At the DFT-PBEsol level, B11 ZrAg (P4/nmm, #129) (at 9 gigapascals) shows a density of states within about 0.2 eV of the Fermi level of 0.528 states/eV per atom, a mean Fermi velocity of 5.265 10⁵ m/s, a Drude plasma energy (mean over directions) of 4.858 eV, a Drude plasma energy (in the basal plane) of 4.974 eV, a Drude plasma energy (along c) of 4.616 eV and a resistivity times mean free path, ρλ (mean over directions) of 12.01 10⁻¹⁶ Ω m².
At the DFT-r2SCAN level, CuAl3 (Cmmm) shows a density of states within about 0.2 eV of the Fermi level of 0.336 states/eV per atom, a mean Fermi velocity of 10.55 10⁵ m/s, a Drude plasma energy (mean over directions) of 9.693 eV and a resistivity times mean free path, ρλ (mean over directions) of 6.904 10⁻¹⁶ Ω m².
According to DFT-PBEsol, Ta2Si (I4/mcm) (+3% biaxial strain in the (110) plane, other dimensions held) has a density of states within about 0.2 eV of the Fermi level of 0.578 states/eV per atom, a Drude plasma energy (mean over directions) of 3.379 eV, a resistivity times mean free path, ρλ (mean over directions) of 16.83 10⁻¹⁶ Ω m², an energy relative to the unstrained cell of 43.82 meV/atom and a mean in-plane stress, positive in tension of 13.71 GPa.
At the DFT-r2SCAN level, L12 YIn₃ (constrained to the YSn₃ lattice) (remark: doubtful) shows a density of states within about 0.2 eV of the Fermi level of 0.439 states/eV per atom.